(100) Ni₅Pd₂Pt₂ surface [C2/m], 10.4 Å thick
functional: HISS
remark: doubtful: the cells may be in different spin or electronic states, so their differences needn't come from the stated change
electronic DOS in a window of about ±0.2 eV centered on the Fermi energy: 0.260 states/eV per atom
near-E_F spin polarization: -17.44 %
maximum spin magnetic moment on a single atom: 1.385 μB

(112̄0) Hf₂CSe MAX phase surface, 8.5 Å thick
functional: GGA-PBEsol
electronic DOS in a window of about ±0.2 eV centered on the Fermi energy: 0.558 states/eV per atom

NiCu2Sn4 [R-3m], (10-11) surface, 10.8 Å film
functional: GGA-PBEsol
electronic DOS in a window of about ±0.2 eV centered on the Fermi energy: 0.423 states/eV per atom

(110) Mn₂As surface [F4̄3m], 5.8 Å thick
functional: PBEsol+SOC
remark: doubtful: the run may have ended in a false, metastable or unconverged electronic or spin state
electronic DOS in a window of about ±0.2 eV centered on the Fermi energy: 1.141 states/eV per atom
maximum spin magnetic moment on a single atom: 2.631 μB
maximum absolute m_orb over all atomic sites: 0.017 μB

(110) AuPt₃ surface [Pmmm], 4.6 Å thick
functional: HSE
remark: doubtful
electronic DOS in a window of about ±0.2 eV centered on the Fermi energy: 0.842 states/eV per atom

Zr2GaC [R-3m]
functional: GGA-PBEsol
electronic DOS in a window of about ±0.2 eV centered on the Fermi energy: 0.353 states/eV per atom
⟨v_F⟩: 4.941 10⁵ m/s

(112̄0) AgPdPtB surface [R3m], 4.6 Å thick
functional: BLYP
electronic DOS in a window of about ±0.2 eV centered on the Fermi energy: 0.413 states/eV per atom

Fe2Co [P-6m2], (11-20) surface, 4.9 Å film
functional: HSE
electronic DOS in a window of about ±0.2 eV centered on the Fermi energy: 0.202 states/eV per atom
near-E_F spin polarization: -15.71 %
maximum spin magnetic moment on a single atom: 3.297 μB

(100) Al₂VTi surface [I4/mmm], 11.6 Å thick
functional: GGA-PBEsol
electronic DOS in a window of about ±0.2 eV centered on the Fermi energy: 0.739 states/eV per atom

InPt₂Mg, (100)-oriented film, ~8 Å thick ({110} of the parent tetragonal lattice), outermost In replaced by Al
functional: r²SCAN
electronic DOS in a window of about ±0.2 eV centered on the Fermi energy: 0.396 states/eV per atom

Pd4AuIn [C2/m]
functional: GGA-PBEsol
electronic DOS in a window of about ±0.2 eV centered on the Fermi energy: 0.483 states/eV per atom

(111) In₃Ho surface [Pm3̄m], 5.3 Å thick
functional: GGA-PBEsol
remark: doubtful: the average over energy may be far from the value at the Fermi level itself, and can even change the other way
electronic DOS in a window of about ±0.2 eV centered on the Fermi energy: 2.385 states/eV per atom

InCaF₆ [Fm3̄m]
functional: r2SCAN+D3(BJ)
electronic DOS in a window of about ±0.2 eV centered on the Fermi energy: 1.758 states/eV per atom

InAuMgCa, (110)-oriented film, ca. 12 Å thick, in the ordered crystal's own setting
functional: optB88-vdW
electronic DOS in a window of about ±0.2 eV centered on the Fermi energy: 0.553 states/eV per atom

SiTe [R3̄m]
functional: rVV10
electronic DOS in a window of about ±0.2 eV centered on the Fermi energy: 0.121 states/eV per atom

Nb₂ZrC₂, (100)-oriented film, thickness: approx. 10 Å, indexing: ordered cell, substitution: B for outermost C
functional: HSE
electronic DOS in a window of about ±0.2 eV centered on the Fermi energy: 0.347 states/eV per atom

InZnAu₂Ba [I4̄m2]
functional: r²SCAN
electronic DOS in a window of about ±0.2 eV centered on the Fermi energy: 0.510 states/eV per atom

(101̄0) Hf₃C₂N surface [P3̄m1], 8.4 Å thick
functional: GGA-PBEsol
electronic DOS in a window of about ±0.2 eV centered on the Fermi energy: 0.526 states/eV per atom

TaW2Mo8 [C2/m], (100) surface, 11.2 Å film
functional: GGA-PBEsol
electronic DOS in a window of about ±0.2 eV centered on the Fermi energy: 0.772 states/eV per atom

Al₃Cu₂Ni [P4/mmm]
functional: HSE
electronic DOS in a window of about ±0.2 eV centered on the Fermi energy: 0.153 states/eV per atom

(100) Fe₂YbGe₂ surface [I4/mmm], 5.8 Å thick
functional: GGA-PBEsol
remark: doubtful
electronic DOS in a window of about ±0.2 eV centered on the Fermi energy: 1.513 states/eV per atom

CoNi2Al4 [R-3m], (0001) surface, 19.4 Å film
functional: vdW-DF-cx
electronic DOS in a window of about ±0.2 eV centered on the Fermi energy: 0.224 states/eV per atom

(110) Cu₄Pt₅Co surface [P4/mmm], 7.7 Å thick
functional: r²SCAN
electronic DOS in a window of about ±0.2 eV centered on the Fermi energy: 0.707 states/eV per atom
near-E_F spin polarization: -16.40 %
maximum spin magnetic moment on a single atom: 2.282 μB

MoTaO₄ [Cmmm]
functional: r²SCAN
electronic DOS in a window of about ±0.2 eV centered on the Fermi energy: 0.574 states/eV per atom